Calculated properties

monoclinic C₁₅H₁₀O₃ (Cc, no. 9) by r2SCAN+rVV10 => mean Bader effective charge Q_B of C 0.16 e, mean Bader effective charge Q_B of H 0.13 e, mean Bader effective charge Q_B of O -1.22 e
cubic Rh₄BaSb₁₂ (Im-3, no. 204) by r2SCAN+rVV10 => V_zz(Ba) 0.00 ×10²¹ V/m², V_zz(Rh) -1.67 ×10²¹ V/m², EFG asymmetry parameter η at the Rh site 0.00, V_zz(Sb) -13.2 ×10²¹ V/m², EFG asymmetry parameter η at the Sb site 0.46, abs(C_Q) for Sb 173 MHz
tetragonal Cu₂Ca₅N₄ (P4/ncc, no. 130) by r²SCAN => effective mass of holes in the a–b plane 14 m₀, hole effective mass along [001] 3.5 m₀
trigonal Zr₃IBr₇ (P3m1, no. 156) by r2SCAN+rVV10 => electron eff. mass (ab plane) 1.7 m₀, electron effective mass along the c axis 23 m₀
orthorhombic Bi₂FeZr₅ (Pbam, no. 55) by r²SCAN => intraband plasma frequency 1.95 eV, √⟨v_F²⟩ 2.41 ×10⁵ m/s, ρ_0λ product 33.8 ×10⁻¹⁶ Ω m², ħω_p,min 1.85 eV, largest intraband plasma frequency 2.08 eV, ρ × λ (best axis) 30.8 ×10⁻¹⁶ Ω m²
tetragonal YLiAsH (P4/nmm, no. 129) by r²SCAN => average volume per atom 15.5 A^3/atom
triclinic C₁₀H₉NO₅S (P-1, no. 2) by r2SCAN+rVV10 => mean C Bader volume 9.2 Å3, mean H Bader volume 6.2 Å3, mean O Bader volume 17.4 Å3, mean N Bader volume 11.2 Å3, mean S Bader volume 5.9 Å3
tetragonal NiLi₂P₂ (P4/mbm, no. 127) by r²SCAN => V_zz(Li) -0.02 ×10²¹ V/m², V_zz(Ni) -8.14 ×10²¹ V/m², EFG asymmetry parameter η at the Ni site 0.00, abs(C_Q) for Ni 31.9 MHz, highest ν_NQR(Ni) 16.0 MHz, V_zz(P) 6.98 ×10²¹ V/m²
Sc2HfNiIr2Al3 (Amm2) by r²SCAN => DOS(E_F) 0.60 per eV per atom
hexagonal In₆RhSb₂ (P-62m, no. 189) by r2SCAN+rVV10 => minimum Rh–In interatomic distance 2.80 Å, minimum In–Sb interatomic distance 3.02 Å
monoclinic Al₃IrSc₆ (P2₁/m, no. 11) by r²SCAN => theoretical bandgap 0.00 eV
monoclinic GaIr₅Ti₆ (C2/m, no. 12) by r²SCAN => occupation n_3d per Ti atom 2.9, barycentre of the filled part of the Ti 3d band referenced to the Fermi energy -2.47 eV, occupation n_5d per Ir atom 7.9, barycentre of the filled part of the Ir 5d band referenced to the Fermi energy -3.50 eV, occupation n_4s per Ga atom 1.2, barycentre of the filled part of the Ga 4s band referenced to the Fermi energy -7.40 eV
triclinic C₂₄H₃₂FeN₈O₄ (P-1, no. 2) by r2SCAN+rVV10 => 24 component of the elastic stiffness tensor in Voigt notation -1.6 GPa, 25 component of the elastic stiffness tensor in Voigt notation -0.5 GPa, 26 component of the elastic stiffness tensor in Voigt notation -4.7 GPa, 34 component of the elastic stiffness tensor in Voigt notation 11.6 GPa, 35 component of the elastic stiffness tensor in Voigt notation 1.3 GPa, 36 component of the elastic stiffness tensor in Voigt notation 1.2 GPa
monoclinic Os₃Ru₃W₂ (Pm, no. 6) by r²SCAN => occupation n_5d per W atom 4.9, barycentre of the filled part of the W 5d band referenced to the Fermi energy -2.99 eV, occupation n_4d per Ru atom 7.2, barycentre of the filled part of the Ru 4d band referenced to the Fermi energy -2.91 eV, occupation n_5d per Os atom 6.8, barycentre of the filled part of the Os 5d band referenced to the Fermi energy -3.25 eV
tetragonal InMg₂Ca₃ (P4/mmm, no. 123) by r²SCAN => abs(C_Q) for In 102 MHz, highest ν_NQR(In) 17.0 MHz
rhombohedral TmTlS₂ (R-3m, no. 166) by r2SCAN+rVV10 (remark: 4f levels left out) => slope of E_g versus pressure -15.9 meV/GPa, theoretical bandgap volume deformation potential α_V 0.88 eV, bulk modulus (K) 55.3 GPa